r²SCAN+rVV10 predicts that the reaction MoO2Br2 → MoO2Br* + Br* on bare cubic TaN(100), distorted (1.54 nm² cell) (remark: this method missed its lab check on barriers; a structure isn't fully relaxed; other bonds change too; the ideal slab's distortion is peculiar to this cell) has an activation energy Ea referenced to the adsorbed state of 0.57 eV and an apparent barrier (transition state vs. separated reactants) of -6.18 eV.
optB88-vdW//r²SCAN+rVV10 gives the reaction C2H5O* + H2O → EtOH + OH* at a full inhibitor layer of ethanol (bound by EtOH + OH* → C2H5O* + H2O; 3.4 per nm²) on amorphous WO3 with 4.1 OH per nm² (a model of tungsten's native oxide) (1.46 nm² cell) (remark: r2SCAN+rVV10 missed its lab check on layers' densities and losses; a lower path may exist; one patch of a glass that a learned potential made) an activation energy Ea referenced to the adsorbed state of 1.47 eV and an apparent barrier (transition state vs. separated reactants) of 0.90 eV.
r²SCAN+rVV10 predicts that the reaction [C5H14NSi]* + HfCp(NMe2)3 → NMe2* + [C5H14NSi]Hf(C5H5)(NMe2)2* (HfCp(NMe2)3 = (cyclopentadienyl)tris(dimethylamido)hafnium) at a full inhibitor layer of (dimethylamino)trimethylsilane (bound by SiMe3(NMe2) → SiC5H14N* + ½ H2; 1.9 per nm²) on clean Ru(0001) surface (1.57 nm² cell) (remark: not checked against measurements; from a constrained structure, not a true saddle) has an activation energy Ea referenced to the adsorbed state of 3.18 eV.
r²SCAN+rVV10 predicts that the reaction O-[C3H9Si]* + MoCl5 → O-MoCl4* + [C3H9Si]Cl at a full inhibitor layer of (dimethylamino)trimethylsilane (bound by SiMe3(NMe2) + H* → SiC3H9* + C2H7N; 3.4 per nm²), less one molecule per cell, on (OH + H)/Si(100)-(2×1) (1 OH and 1 H per dimer, all OH on the same side of the row) (1.18 nm² cell) (remark: not checked against measurements; an electron may have moved between the precursor and the surface; an unconfirmed saddle; its electronic state is in doubt) has an activation energy Ea referenced to the adsorbed state of 2.15 eV.
r²SCAN+rVV10 predicts that the reaction C2H5S* + H2 → EtSH + H* at a full inhibitor layer of ethanethiol (bound by EtSH → C2H5S* + ½ H2; 5.0 per nm²) on clean TiN(100) (1.78 nm² cell) (remark: this method missed its lab check on layers' densities and losses; from a constrained structure, not a true saddle) has an activation energy Ea referenced to the adsorbed state of 0.85 eV and an apparent barrier (transition state vs. separated reactants) of 0.75 eV.
ωB97M-V//r²SCAN+rVV10 predicts that the reaction N-H* + Hf(NEtMe)4 → N-Hf(NEtMe)3* + HNEtMe (Hf(NEtMe)4 = tetrakis(ethylmethylamido)hafnium) on α-cristobalite SiO2(101) with 4.9 NH2 per nm² (1.63 nm² cell) (remark: r2SCAN+rVV10 missed its lab check on barriers; the slab has a lower form; the surface is metastable, as it has a lower form) has an activation energy Ea referenced to the adsorbed state of 0.53 eV and an apparent barrier (transition state vs. separated reactants) of -0.50 eV.
HSE06-D3(BJ)//r²SCAN+rVV10 predicts that the reaction O-H* + Ru(EtCp)2 → O-Ru(EtCp)* + EtCpH (Ru(EtCp)2 = bis(ethylcyclopentadienyl)ruthenium) on surface-hydroxylated (-111)-oriented monoclinic HfO2 carrying 2.3 terminally bound and 2.3 bridged OH per nm² (1.31 nm² cell) (remark: r2SCAN+rVV10 missed its lab check on barriers) has an activation energy Ea referenced to the adsorbed state of 2.26 eV and an apparent barrier (transition state vs. separated reactants) of 0.97 eV.
r²SCAN+rVV10 gives the reaction C4H9S* → C4H8 + SH* at a full inhibitor layer of butanethiol (bound by BuSH → C4H9S* + ½ H2; 6.1 per nm²) on clean W(110) surface (1.48 nm² cell) (remark: this method missed its lab check on layers' densities and losses) an activation energy of 1.78 eV, a largest barrier from a minimum on the path itself of 2.17 eV, a ΔE_rxn to the adsorbed products of 1.56 eV, a reaction energy ΔE, products fully separated of 2.02 eV and a desorption energy of the gaseous by-product of 0.46 eV.
r²SCAN+rVV10 predicts that the reaction PH2(tBu) → PH2* + tBu* (PH2(tBu) = (tert-butyl)phosphine) on H-terminated Ge(100)-(2×1), one H per surface dimer atom (1.28 nm² cell) (remark: this method missed its lab check on barriers; a higher saddle may lie on the way; a lower path may exist) has an activation energy Ea referenced to the adsorbed state of 3.21 eV and an apparent barrier (transition state vs. separated reactants) of 2.86 eV.
optB88-vdW//r²SCAN+rVV10 gives the reaction MoO2Br2 → MoO2Br* + Br* (with one of the surface's O pulled off it and onto the Mo in the product's settled form) on model of the native oxide film on cobalt, wurtzite CoO(0001) with bridging OH at a surface density of 5.7 nm⁻² (1.40 nm² cell) (remark: r2SCAN+rVV10 missed its lab check on barriers; a lower path may exist; an unconfirmed saddle; includes a rearrangement of the surface; this method nearly closes the oxide's gap) an activation energy Ea referenced to the adsorbed state of 1.02 eV.
ωB97M-V//r²SCAN+rVV10 gives the reaction N-H* + RuCp2 → N-Ru(C5H5)* + CpH (RuCp2 = bis(cyclopentadienyl)ruthenium) on amorphous Si2N2O with surface coverages of 1.7 nm⁻² for NH2, 3.4 nm⁻² for OH and 3.4 nm⁻² for NH (1.18 nm² cell) (remark: r2SCAN+rVV10 missed its lab check on barriers; its edge-sharing tetrahedra may be unusually reactive; one patch of a glass that a learned potential made; the slab has a lower form) an activation energy Ea referenced to the adsorbed state of 2.83 eV and an apparent barrier (transition state vs. separated reactants) of 1.96 eV.
optB88-vdW//r²SCAN+rVV10 gives the reaction C5H7O2* + H2O → Hacac + OH* at a full inhibitor layer of acetylacetone (enol) (bound by Hacac + OH* → C5H7O2* + H2O; 3.6 per nm²) on a-Al2O3 slab with 7.2 surface OH per nm² (1.11 nm² cell) (remark: r2SCAN+rVV10 missed its lab check on layers' densities and losses; one patch of a glass that a learned potential made; the slab has a lower form; the top comes before the co-reactant splits) an activation energy Ea referenced to the adsorbed state of 1.33 eV and an apparent barrier (transition state vs. separated reactants) of 0.45 eV.
r²SCAN+rVV10 gives the reaction MoO2Cl2 → MoO2Cl2* (between the inhibitors) at a full inhibitor layer of hexanethiol (bound by HexSH → C6H13S* + ½ H2; 5.9 per nm²), less one molecule per cell, on bare Mo(110) (1.54 nm² cell) (remark: not checked against measurements; the adsorbed precursor is ionized, so this holds only at about one per cell; the inhibitors move aside, over an unknown barrier; the reference layer relaxed to a lower form; the top may be a constrained point on the way into the layer) an activation energy Ea referenced to the adsorbed state of 0.70 eV.
ωB97M-V//r²SCAN+rVV10 predicts that the reaction Mo(NtBu)2(NMe2)* + H2 → MoH(NtBu)(NHtBu)(NMe2)* on amorphous Ta2O5 with 4.7 OH per nm², carrying the product of O-H* + Mo(NtBu)2(NMe2)2 → O-Mo(NtBu)2(NMe2)* + HNMe2 (1.27 nm² cell) (remark: not checked against measurements; one patch of a glass that a learned potential made; the reference surface relaxed to a lower form; the slab has a lower form) has an activation energy Ea referenced to the adsorbed state of 1.63 eV, an apparent barrier (transition state vs. separated reactants) of 1.55 eV and a reaction energy before product desorption, relative to the separated reactants of -0.23 eV.
optB88-vdW//r²SCAN+rVV10 predicts that the reaction Ge-H* + MoO2Cl2 → Ge-(MoO2Cl2·H)* on (2×1)-reconstructed Si0.5Ge0.5(100) with each dimer atom capped by one H (1.22 nm² cell) (remark: r2SCAN+rVV10 missed its lab check on barriers; one random arrangement of the alloy) has an activation energy Ea referenced to the adsorbed state of 0.89 eV and an apparent barrier (transition state vs. separated reactants) of 0.36 eV.
r²SCAN+rVV10 predicts that the reaction HfCp(NMe2)3 → Hf(C5H5)(NMe2)2* + NMe2* (with further changes of bonds; HfCp(NMe2)3 = (cyclopentadienyl)tris(dimethylamido)hafnium) on a-InGaZnO4 slab with 6.9 surface OH per nm² (1.16 nm² cell) (remark: this method missed its lab check on barriers; a lower path may exist; crowded by its periodic images; one patch of a glass that a learned potential made; the slab has a lower form) has an activation energy Ea referenced to the adsorbed state of 1.26 eV and an apparent barrier (transition state vs. separated reactants) of -1.27 eV.
rev-vdW-DF2//r²SCAN+rVV10 gives the reaction MoCl5 → MoCl4* + Cl* on H-terminated Co(0001) with one H atom in every fcc hollow (0.84 nm² cell) (remark: r2SCAN+rVV10 missed its lab check on barriers; a structure isn't fully relaxed; the adsorbed molecule has a nearly broken bond; the saddle may be that of another motion) an activation energy Ea referenced to the adsorbed state of 0.59 eV.
r²SCAN+rVV10 gives the reaction O-H* + Ru(acac)3 → O-Ru(acac)2* + Hacac (Ru(acac)3 = tris(acetylacetonato)ruthenium) on disordered RuO2 layer on Ru(0001), with 3.8 OH per nm² (a model of ruthenium's native oxide) (1.57 nm² cell) (remark: this method missed its lab check on barriers; one patch of a glass that a learned potential made) an activation energy Ea referenced to the adsorbed state of 1.29 eV and an apparent barrier (transition state vs. separated reactants) of -0.57 eV.
RPBE//r²SCAN+rVV10 gives the reaction Cu(dmap)2 → C10H23CuN2O2* + H* (by C-H scission; Cu(dmap)2 = bis(1-dimethylamino-2-propoxo)copper) on clean Cu(111) surface (1.48 nm² cell) (remark: r2SCAN+rVV10 missed its lab check on barriers; a lower, reacted state exists) an activation energy Ea referenced to the adsorbed state of 0.74 eV.
RPBE//r²SCAN+rVV10 gives the reaction Ru(EtCp)(NC4H4) → Ru(NC4H4)* + EtCp* (Ru(EtCp)(NC4H4) = (ethylcyclopentadienyl)(pyrrolyl)ruthenium) on clean Pt(111) surface (1.07 nm² cell) (remark: r2SCAN+rVV10 missed its lab check on barriers; a lower, reacted state exists; crowded by its periodic images; its electronic state is in doubt) an activation energy Ea referenced to the adsorbed state of 1.59 eV.
optB88-vdW//r²SCAN+rVV10 predicts that the reaction Ru(dmbd)(CO)2* + H2 → Ru(dmbd)(CO)(H2)* + CO on amorphous MoO3 with 4.1 OH per nm² (a model of molybdenum's native oxide), carrying the product of Ru(dmbd)(CO)3 → Ru(dmbd)(CO)2* + CO (1.46 nm² cell) (remark: not checked against measurements; from a constrained structure, not a true saddle; its electronic state is in doubt; one patch of a glass that a learned potential made; the precursor's own reaction is doubtful) has an activation energy Ea referenced to the adsorbed state of 1.08 eV and an apparent barrier (transition state vs. separated reactants) of 1.17 eV.
optB88-vdW//r²SCAN+rVV10 gives the reaction Ru(acac)2(CO)2 → Ru(acac)2(CO)* + CO (Ru(acac)2(CO)2 = bis(acetylacetonato)dicarbonylruthenium) on a-TiO2 slab with 4.1 surface OH per nm² (1.46 nm² cell) (remark: r2SCAN+rVV10 missed its lab check on barriers; a lower, reacted state exists; one patch of a glass that a learned potential made) an activation energy Ea referenced to the adsorbed state of 1.54 eV.
HSE06-D3(BJ)//r²SCAN+rVV10 predicts that the reaction O-H* + Ru(tmm)(CO)3 → O-Ru(CO)3(tmm·H)* (Ru(tmm)(CO)3 = tricarbonyl(trimethylenemethane)ruthenium) on hydroxylated hexagonal La2O3(0001), with 10.0 OH per nm² (1.20 nm² cell) (remark: r2SCAN+rVV10 missed its lab check on barriers; includes a rearrangement of the surface; the saddle may be that of another motion; the slab has a lower form; the surface has many forms, and lower ones may exist) has an activation energy Ea referenced to the adsorbed state of 1.05 eV.
r²SCAN+rVV10 gives the reaction N-H* + MoCl5 → N-MoCl4* + HCl at a full inhibitor layer of phenol (bound by phenol → C6H5O* + H*; 1.7 per nm²), less one molecule per cell, on amorphous Si3N4 with 4.3 NH2 and 4.3 NH per 100 Å² of surface (1.16 nm² cell) (remark: not checked against measurements; its edge-sharing tetrahedra may be unusually reactive; its electronic state is in doubt; one patch of a glass that a learned potential made; the slab has a lower form) an activation energy Ea referenced to the adsorbed state of 0.63 eV.